Simulation summary

Ga-site Si (Si$_\text{Ga}$) (4-fold site) in Ga$_{2}$Al$_{4}$N$_{3}$P$_{3}$ (space group No. 8) (1 in 4) was studied in DFT (LDA) (remark: doubtful: it includes the strain energy of another functional's geometry), where its substitution energy equals 0.40 eV. Al-site Ga (Ga$_\text{Al}$) in Sc$_{4}$InAlN$_{6}$ (space group No. 10) (1 in 4) was studied in PET-OMat-S (machine-learned potential), where its substitution energy equals 2.04 eV. Within DFT (r2SCAN), Mn-site Fe (Fe$_\text{Mn}$) in Ti$_{2}$MnIr$_{2}$CoAl$_{2}$ (space group No. 115) (1 in 4) (remark: doubtful) is found to have a substitution energy of -0.19 eV. Within hybrid DFT (HSE06), Ti substituting for Sn in CoSn2 (space group I4/mcm) (1 in 16) is found to have a substitution energy of -0.79 eV.